Computed values

According to r²SCAN, near-interfacial V_O in an amorphous HfO₂/SiO₂ bilayer, both layers amorphous (0.8 Å into the amorphous SiO2 from interface 1, total charge 0, reaction: the O vacancy + H2 → 2 H on its cations) (remark: one path at one site in one model; the bonds that change differ from those named; may include a change elsewhere in the stack; only H's modes are counted; not checked against measurements) has a forward-barrier shift from zero-point motion with hydrogen of 0.052 eV, a change in forward barrier height due to zero-point energy, deuterated of 0.037 eV, a change in reverse barrier height due to zero-point energy, H case of -0.120 eV, a ΔZPE of the reverse barrier with deuterium of -0.085 eV, a ZPE(final state) − ZPE(initial state), H isotope of 0.172 eV and a difference in zero-point energy between products and reactants, with deuterium of 0.121 eV. At the HSE06 at r2SCAN's lattice level, a complex of a N substitutional on P and an O substitutional on P (N_P–O_P) in zincblende InP (charge state 0, Cs symmetry) shows an average distance between the defect O and its 3 neighbouring In atoms in a supercell of 64 lattice sites sampled at a single k-point of 2.200 angstrom and an average distance between the defect N and its 4 neighbouring In atoms in a supercell of 64 lattice sites sampled at a single k-point of 2.242 angstrom. At the HSE level, H interstitial close to the Si(110)/SiO₂ interface (site in a-SiO₂ at 5.2 Å from interface no. 2, bound to 1 O in the +1 state and to 1 Si in the -1 state) (remark: one site in one model; its depth differs with its charge) shows a net spin polarization N↑ − N↓ in charge state -1 of 0.00 μB, a shortest bond length of the H atom, to Si, charge state -1 of 1.53 angstrom and an IAO atomic charge of H for the defect in charge state -1 of -0.28 e. According to HISS, interstitial O in amorphous In-Ga-Zn oxide (In:Ga:Zn = 1:1:2) (at a site where it rests at charge 0 as a peroxide ion, with O bonded to Ga at 2.13 Å, Zn at 2.16 Å, In at 2.22 Å, and O bonded to Ga at 1.91 Å, Zn at 2.10 Å, Zn at 2.11 Å, Fermi level at the conduction band minimum, against ½O2) (remark: a learned potential made the glass; not checked against measurements, and a related check on crystals missed; a single hole may be bound too weakly; one site in one model) has an E^f (q = -1) of 0.05 eV.